DFT results

When Ga-site Re (ReGa) in zinc-blende GaSb (space group F-43m) is calculated with HSE06, the nearest-neighbour Re–Sb distance, charge state 0 is 2.57 angstrom, the Re dopant offset from the lattice site at q = 0 is 0.04 angstrom, the nearest-neighbour Re–Sb distance, charge state -1 is 2.55 angstrom and the Re dopant offset from the lattice site at q = -1 is 0.12 angstrom.
When Re on In's site in zinc-blende InSb (space group F-43m) is calculated with DD-RSH-CAM, the nearest-neighbour Re–Sb distance, charge state +1 is 2.65 angstrom, the Re dopant offset from the lattice site at q = +1 is 0.01 angstrom, the nearest-neighbour Re–Sb distance, charge state 0 is 2.59 angstrom and the Re dopant offset from the lattice site at q = 0 is 0.06 angstrom.